{"formula": "orthorhombic Nb2WMoS8", "sg": "Pmm2", "case": "+3% [100] uniaxial strain", "xc": "PBE+D3(BJ)", "d_max from S to its first coordination shell [Å]": 2.461, "average transverse strain [%]": -0.556}
{"formula": "monoclinic ordered Ta0.25Nb0.75S2", "sg": "P2/m", "case": "+2% isotropic strain within the (001) plane", "xc": "PBE+D3(BJ)", "d_max from S to its first coordination shell [Å]": 2.485, "strain perpendicular to the (001) plane [%]": -0.819}
{"formula": "monoclinic AgCu4As3S4", "sg": "Pm", "case": "under 8 GPa pressure", "xc": "PBE", "d_max from S to its first coordination shell [Å]": 2.487, "ΔV/V0 [%]": -13.08}
{"formula": "orthorhombic ordered MoS1.5Te0.5", "sg": "Imm2", "xc": "PBE+D3(BJ)", "d_max from S to its first coordination shell [Å]": 2.418}
{"formula": "orthorhombic WMo2VS8", "sg": "Imm2", "case": "-2.4% isotropic strain within the (010) plane", "xc": "r2SCAN+D3(BJ)", "d_max from S to its first coordination shell [Å]": 2.385, "strain perpendicular to the (010) plane [%]": 0.866}
{"formula": "monoclinic W3SnS6Se2", "sg": "Pm", "case": "+3% isotropic strain within the (001) plane", "xc": "PBE+D3(BJ)", "d_max from S to its first coordination shell [Å]": 2.637, "strain perpendicular to the (001) plane [%]": -1.198}
{"formula": "MgSn2Cd2S5", "sg": "Imm2", "xc": "PBEsol", "d_max from S to its first coordination shell [Å]": 2.880}
{"formula": "W3MoS4Se4", "sg": "Cm", "case": "+0.8% biaxial strain in the (100) plane", "xc": "PBE+D3(BJ)", "d_max from S to its first coordination shell [Å]": 2.413, "strain perpendicular to the (100) plane [%]": -0.288}
{"formula": "Mo4Te7S", "sg": "Cm", "case": "-3% biaxial strain in the (001) plane", "xc": "rev-vdW-DF2", "d_max from S to its first coordination shell [Å]": 2.433, "strain perpendicular to the (001) plane [%]": 1.157}
{"formula": "enargite Cu3AsS4", "case": "+1.6% isotropic strain within the (001) plane", "xc": "r2SCAN", "d_max from S to its first coordination shell [Å]": 2.332, "strain perpendicular to the (001) plane [%]": -0.817}
{"formula": "monoclinic WSSe", "sg": "Cm", "case": "+3% [010] uniaxial strain", "xc": "PBE+D3(BJ)", "d_max from S to its first coordination shell [Å]": 2.431, "average transverse strain [%]": -0.629}
{"formula": "Cd2MnS3", "sg": "Imm2", "case": "+1.5% uniaxial strain along [010]", "xc": "PBEsol", "d_max from S to its first coordination shell [Å]": 2.526, "average transverse strain [%]": -0.566}
{"formula": "HfSnS4", "sg": "P2/m", "case": "+3% biaxial strain in the (100) plane", "xc": "PBE+D3(BJ)", "d_max from S to its first coordination shell [Å]": 2.653, "strain perpendicular to the (100) plane [%]": -2.596}
{"formula": "Pt2S2SeTe", "sg": "Cm", "case": "-1% uniaxial strain along [010]", "xc": "PBE+D3(BJ)", "d_max from S to its first coordination shell [Å]": 2.491, "average transverse strain [%]": 0.425}
{"formula": "monoclinic SnPtS4", "sg": "C2/m", "case": "+2% isotropic strain within the (100) plane", "xc": "PBE+D3(BJ)", "d_max from S to its first coordination shell [Å]": 2.604, "strain perpendicular to the (100) plane [%]": -2.978}
{"formula": "Cu2BiS3", "sg": "P21/c", "case": "-0.75% uniaxial strain along [100]", "xc": "PBEsol", "d_max from S to its first coordination shell [Å]": 2.283, "average transverse strain [%]": 0.235}
{"formula": "monoclinic ordered PbS0.9Se0.1", "sg": "C2/m", "case": "+3% [001] uniaxial strain", "xc": "r2SCAN", "d_max from S to its first coordination shell [Å]": 3.028, "average transverse strain [%]": -0.918}
{"formula": "monoclinic MnNi2SnS6", "sg": "Cm", "case": "-1.5% isotropic strain within the (001) plane", "xc": "rev-vdW-DF2", "d_max from S to its first coordination shell [Å]": 2.542, "strain perpendicular to the (001) plane [%]": 1.254}
{"formula": "HfPtS4", "sg": "P2/m", "case": "-1.5% biaxial strain in the (100) plane", "xc": "r2SCAN+D3(BJ)", "d_max from S to its first coordination shell [Å]": 2.524, "strain perpendicular to the (100) plane [%]": 1.258}
{"formula": "monoclinic CdHg2S3", "sg": "Cm", "case": "-1% isotropic strain within the (100) plane", "xc": "PBEsol", "d_max from S to its first coordination shell [Å]": 2.544, "strain perpendicular to the (100) plane [%]": 0.965}
{"formula": "orthorhombic ordered AlTe0.5S0.5", "sg": "Fmmm", "case": "under 3 GPa pressure", "xc": "r2SCAN", "d_max from S to its first coordination shell [Å]": 2.246, "ΔV/V0 [%]": -9.308}
{"formula": "monoclinic ordered ZnTe0.75S0.25", "sg": "Cm", "case": "+2% [010] uniaxial strain", "xc": "PBEsol", "d_max from S to its first coordination shell [Å]": 2.466, "average transverse strain [%]": -0.579}
{"formula": "Ge4SSe2Te", "sg": "Pm", "case": "+2% uniaxial strain along [100]", "xc": "rev-vdW-DF2", "d_max from S to its first coordination shell [Å]": 2.511, "average transverse strain [%]": -0.621}
{"formula": "Pb6S3SeTe2", "sg": "P2/m", "case": "+1.5% biaxial strain in the (001) plane", "xc": "PBE", "d_max from S to its first coordination shell [Å]": 3.135, "strain perpendicular to the (001) plane [%]": -1.561}
{"formula": "FeNiS4", "sg": "P2/m", "case": "-1% uniaxial strain along [100]", "xc": "LDA", "d_max from S to its first coordination shell [Å]": 2.291, "average transverse strain [%]": 0.278}
{"formula": "Zr2Sn2SSe7", "sg": "Cm", "case": "-3% biaxial strain in the (100) plane", "xc": "PBE+D3(BJ)", "d_max from S to its first coordination shell [Å]": 2.745, "strain perpendicular to the (100) plane [%]": 3.387}
{"formula": "monoclinic Ru2SnSeS2", "sg": "Pc", "case": "+1% [010] uniaxial strain", "xc": "PBEsol", "d_max from S to its first coordination shell [Å]": 2.545, "average transverse strain [%]": -0.251}
{"formula": "NbWS4", "sg": "Cm", "case": "-2.4% biaxial strain in the (100) plane", "xc": "PBE+D3(BJ)", "d_max from S to its first coordination shell [Å]": 2.443, "strain perpendicular to the (100) plane [%]": 0.750}
{"formula": "monoclinic In3Ag5S4", "sg": "Cm", "case": "under 1 GPa pressure", "xc": "PBEsol", "d_max from S to its first coordination shell [Å]": 2.777, "ΔV/V0 [%]": -3.262}
{"formula": "Pb8SSe7", "sg": "Amm2", "case": "+2% uniaxial strain along [100]", "xc": "rev-vdW-DF2", "d_max from S to its first coordination shell [Å]": 3.174, "average transverse strain [%]": -0.126}
{"formula": "monoclinic MoReS3Se", "sg": "Pm", "case": "+3% isotropic strain within the (001) plane", "xc": "PBE+D3(BJ)", "d_max from S to its first coordination shell [Å]": 2.465, "strain perpendicular to the (001) plane [%]": -1.677}
{"formula": "orthorhombic MnS", "sg": "Cmc2_1", "case": "-1.5% [100] uniaxial strain", "xc": "PBE", "d_max from S to its first coordination shell [Å]": 2.377, "average transverse strain [%]": 0.485}